{"compound": "amorphous indium-zinc oxide (1:2 In:Zn)", "system": "O atom (bonded to 2 In and 2 Zn at 1.96 to 2.18 Å), defect-free, quenched sample 6", "method": "DFT (r2SCAN)", "remark": "such values missed their lab check; a learned potential made the glass", "C_Q (e²qQ/h) of ¹⁷O [MHz]": -1.37, "asymmetry ηQ of the quadrupole coupling tensor": 0.68}
{"compound": "InGaZnO4 (amorphous, low density, 5.53 g/cm³)", "system": "O atom (bonded to 3 In and 1 Zn; 3.25 Å from the defect) at an O vacancy with one H 2.6 Å away (charge -1; as H on metal; the missing O was bonded to 2 In and 1 Zn; the metals nearest to the vacant site are In at 1.5 Å, In at 1.9 Å, Zn at 3.3 Å, Zn at 3.4 Å and Zn at 3.5 Å)", "method": "DFT (r2SCAN)", "remark": "such values missed their lab check; a learned potential made the glass; the structure isn't a minimum in HSE06; metals trap two of the electrons, and in HSE06 such forms are almost never as stable as charge +1", "C_Q (e²qQ/h) of ¹⁷O [MHz]": -1.43, "asymmetry ηQ of the quadrupole coupling tensor": 0.65}